Calculated properties

r2SCAN predicts that an O atom (bonded to 1 Ga and 3 Zn; 2.75 Å from the defect) at interstitial H (charge -1; as H on metal; nearest metals In at 1.8 Å, Ga at 2.2 Å, Zn at 2.6 Å, Zn at 2.7 Å and Ga at 2.9 Å) in non-crystalline In–Ga–Zn oxide with [In]:[Ga]:[Zn] = 5:1:6 (remark: not checked against measurements; a learned potential made the glass; usually not the lowest form at this charge; without the cell's charged background, about 0.2 eV higher per unit of positive charge; with the core hole its sign may differ) has an initial-state ΔBE(O 1s) vs. the O mean in the defect-free film of -0.30 eV and an initial-state O 1s core-level binding energy shift relative to the same atom in the defect-free structure of -0.05 eV.

r2SCAN predicts that an O atom (of a hydroxyl; neighbours Ga at 1.92 Å (which has 4 O), Ga at 1.94 Å (5 O); H at 0.990 Å; 0.99 Å from the defect) at interstitial H (charge +1; as a hydroxyl; nearest metals Ga at 2.4 Å, Ga at 2.4 Å, Ga at 2.6 Å, Ga at 2.9 Å and Ga at 2.9 Å) in amorphous GaZnO_x (Ga/Zn = 2/1) (remark: not checked against measurements; a learned potential made the glass; includes a lasting rearrangement of the glass; without the cell's charged background, about 0.2 eV higher per unit of positive charge; with the core hole its sign may differ) has an initial-state ΔBE(O 1s) vs. the O mean in the defect-free film of 0.87 eV and an initial-state O 1s core-level binding energy shift relative to the same atom in the defect-free structure of 1.12 eV.

r2SCAN predicts that an O atom (bonded to 1 In and 2 Ga; 3.71 Å from the defect) at interstitial H (charge +1; as a hydroxyl; nearest metals Ga at 2.4 Å, Ga at 2.5 Å, Ga at 2.6 Å, In at 2.8 Å and Ga at 2.8 Å) in amorphous In-Ga oxide (In:Ga = 1:5) (remark: not checked against measurements; a learned potential made the glass; without the cell's charged background, about 0.2 eV higher per unit of positive charge; with the core hole its sign may differ) has an initial-state ΔBE(O 1s) vs. the O mean in the defect-free film of -0.23 eV and an initial-state O 1s core-level binding energy shift relative to the same atom in the defect-free structure of 0.14 eV.

r2SCAN predicts that an O atom (bonded to 2 In and 1 Ga; to 3 In and 1 Ga without the defect; 2.85 Å from the defect) at an O vacancy holding one H (charge +1; as H on metal; the missing O was bonded to 1 In and 2 Ga; nearest metals Ga at 1.9 Å, Ga at 2.5 Å, In at 2.6 Å, In at 2.9 Å and Ga at 3.6 Å) in amorphous InGaO_x (In/Ga = 2/1) (remark: not checked against measurements; a learned potential made the glass; without the cell's charged background, about 0.2 eV higher per unit of positive charge; with the core hole its sign may differ) has an initial-state ΔBE(O 1s) vs. the O mean in the defect-free film of 0.18 eV and an initial-state O 1s core-level binding energy shift relative to the same atom in the defect-free structure of 0.23 eV.

r2SCAN gives an O atom (bonded to 4 In; 1.95 Å from the defect) at interstitial H (charge +1; as a hydroxyl; nearest metals In at 2.6 Å, In at 2.8 Å, In at 2.9 Å, In at 2.9 Å and In at 3.1 Å) in amorphous InZnO_x (In/Zn = 5/1) (remark: not checked against measurements; a learned potential made the glass; without the cell's charged background, about 0.2 eV higher per unit of positive charge; with the core hole its sign may differ) an initial-state ΔBE(O 1s) vs. the O mean in the defect-free film of 0.07 eV and an initial-state O 1s core-level binding energy shift relative to the same atom in the defect-free structure of 0.05 eV.

r2SCAN predicts that an O atom (bonded to 3 In and 1 Ga; 3.38 Å from the defect) at an O vacancy with one H 4.1 Å away (charge -1; as H on metal; the missing O was bonded to 2 Ga and 1 Zn; the metals nearest to the vacant site are In at 2.0 Å, In at 2.1 Å, In at 2.4 Å, Ga at 2.8 Å and Ga at 3.5 Å) in amorphous InGaZnO₄ (a-InGaZnO₄) (remark: not checked against measurements; a learned potential made the glass; it may ionize in a larger cell; metals trap two of the electrons, and in HSE06 such forms are almost never as stable as charge +1; without the cell's charged background, about 0.2 eV higher per unit of positive charge; with the core hole its sign may differ) has an initial-state ΔBE(O 1s) vs. the O mean in the defect-free film of -0.42 eV and an initial-state O 1s core-level binding energy shift relative to the same atom in the defect-free structure of -0.35 eV.

r2SCAN predicts that an O atom (bonded to 1 In, 1 Ga and 1 Zn; 3.36 Å from the defect) at an O vacancy (charge +2; the missing O was bonded to 2 Ga and 1 Zn; nearest metals Ga at 1.6 Å, Ga at 2.0 Å, Zn at 2.4 Å, Ga at 3.3 Å and Zn at 3.3 Å) in amorphous In-Ga-Zn oxide (In:Ga:Zn = 1:3:6) (remark: not checked against measurements; a learned potential made the glass; includes a lasting rearrangement of the glass; without the cell's charged background, about 0.2 eV higher per unit of positive charge; with the core hole its sign may differ) has an initial-state ΔBE(O 1s) vs. the O mean in the defect-free film of 0.01 eV and an initial-state O 1s core-level binding energy shift relative to the same atom in the defect-free structure of 0.20 eV.

r2SCAN gives an O atom (bonded to 2 In and 2 Zn; 3.62 Å from the defect) at interstitial H (charge +1; as a hydroxyl; nearest metals Zn at 2.3 Å, Zn at 2.4 Å, Zn at 2.5 Å, In at 2.6 Å and Zn at 2.7 Å) in amorphous InZnO_x (In/Zn = 1/2) (remark: not checked against measurements; a learned potential made the glass; includes a lasting rearrangement of the glass; without the cell's charged background, about 0.2 eV higher per unit of positive charge; with the core hole its sign may differ) an initial-state ΔBE(O 1s) vs. the O mean in the defect-free film of -0.06 eV and an initial-state O 1s core-level binding energy shift relative to the same atom in the defect-free structure of -0.43 eV.

r2SCAN gives an O atom (bonded to 1 In and 2 Ga; to 2 In and 2 Ga without the defect; 3.49 Å from the defect) at an O vacancy (charge +2; the missing O was bonded to 1 In and 2 Ga; nearest metals Ga at 1.8 Å, In at 1.9 Å, Ga at 2.9 Å, Ga at 3.2 Å and In at 3.7 Å) in amorphous InGaO_x (In/Ga = 1/1) (remark: not checked against measurements; a learned potential made the glass; without the cell's charged background, about 0.2 eV higher per unit of positive charge; with the core hole its sign may differ) an initial-state ΔBE(O 1s) vs. the O mean in the defect-free film of -0.02 eV and an initial-state O 1s core-level binding energy shift relative to the same atom in the defect-free structure of -0.59 eV.

r2SCAN predicts that an O atom (bonded to 1 Ga and 2 Zn; 2.89 Å from the defect) at interstitial H (charge +1; as a hydroxyl; nearest metals Zn at 2.3 Å, Ga at 2.3 Å, Zn at 2.8 Å, Ga at 2.9 Å and Ga at 3.0 Å) in non-crystalline In–Ga–Zn oxide with [In]:[Ga]:[Zn] = 1:3:2 (remark: not checked against measurements; a learned potential made the glass; includes a lasting rearrangement of the glass; without the cell's charged background, about 0.2 eV higher per unit of positive charge; with the core hole its sign may differ) has an initial-state ΔBE(O 1s) vs. the O mean in the defect-free film of 0.32 eV and an initial-state O 1s core-level binding energy shift relative to the same atom in the defect-free structure of 0.03 eV.

r2SCAN predicts that an O atom (bonded to 1 Ga and 2 Zn; 2.87 Å from the defect) at an O vacancy with one H 2.3 Å away (charge -1; as H on metal; the missing O was bonded to 1 Ga and 3 Zn; the metals nearest to the vacant site are Zn at 1.3 Å, Ga at 1.5 Å, Zn at 2.0 Å, Zn at 2.4 Å and Zn at 3.5 Å) in amorphous Ga-Zn oxide (Ga:Zn = 1:5) (remark: not checked against measurements; a learned potential made the glass; metals trap two of the electrons, and in HSE06 such forms are almost never as stable as charge +1; without the cell's charged background, about 0.2 eV higher per unit of positive charge; with the core hole its sign may differ) has an initial-state ΔBE(O 1s) vs. the O mean in the defect-free film of -0.27 eV and an initial-state O 1s core-level binding energy shift relative to the same atom in the defect-free structure of -0.05 eV.

r2SCAN predicts that an O atom (bonded to 1 In, 1 Ga and 1 Zn; to 2 In, 1 Ga and 1 Zn without the defect; 3.67 Å from the defect) at an O vacancy (charge +2; the missing O was bonded to 3 In and 1 Zn; nearest metals Zn at 2.1 Å, In at 2.2 Å, In at 2.4 Å, In at 2.6 Å and In at 3.5 Å) in non-crystalline In–Ga–Zn oxide with [In]:[Ga]:[Zn] = 2:1:3 (remark: not checked against measurements; a learned potential made the glass; includes a lasting rearrangement of the glass; without the cell's charged background, about 0.2 eV higher per unit of positive charge; with the core hole its sign may differ) has an initial-state ΔBE(O 1s) vs. the O mean in the defect-free film of 0.08 eV and an initial-state O 1s core-level binding energy shift relative to the same atom in the defect-free structure of -0.43 eV.